Simulation summary

Calculations on Sn2Ge5Si5 (P3m1, no. 156) with GFN1-xTB (tight binding) (remark: without LO-TO splitting) yield a highest Γ-point phonon frequency of 449 cm⁻¹.
Calculations on ordered Mg0.4Zn0.6Te (R3m, no. 160) with PBEsol yield a ΔHf of -0.55 eV/atom.